Calculated properties

| Compound | Symmetry | System | Functional | Electron work function [eV] |
|---|---|---|---|---|
| Ti3V2Ge3 | P63/mcm | (10-12) surface | DFT-r2SCAN | 4.3 |